First-principles data

PbTe2(001) slab (Pa-3), 15.3 Å film by HSE06 => ionization potential 4.61 eV
MgNbRuAl (F-43m), neutral Al-on-Nb antisite defect, 32-atom cell, from the pure elements by r²SCAN => defect formation energy 0.83 eV
B2 RuAl, W-on-Al substitution, 1 in 16 by r²SCAN => density of states within about 0.4 eV of the Fermi level 0.672 states/eV per atom
double perovskite Ba2YSbO6 (Fm-3m), Lu-on-Y substitution, 1 in 4 by DD-PBE0 => calculated widest gap near the Fermi level 6.506 eV, calculated gap between filled and empty levels 6.506 eV